| Compound | Symmetry | Theory | Formation enthalpy [eV atom⁻¹] |
|---|---|---|---|
| K14Co8O23 | Cm | r2SCAN+U | -1.36 |
| LiAlS2 | R32 | r2SCAN | -1.36 |
| Ra2MgTeO6 | Fm-3m | r2SCAN | -2.41 |
| HfMoI2Br5 | Pc | r2SCAN+U+rVV10 | -1.11 |
| Sr2CuNiO4 | P42/mcm | r2SCAN | -1.94 |
| LiAs5O12 | P-31m | HSE06 | -1.22 |
| La3Re2N7 | I4/mmm | r2SCAN | -0.74 |
| Cs2KGaBr6 | Fm-3m | r2SCAN+rVV10 | -1.60 |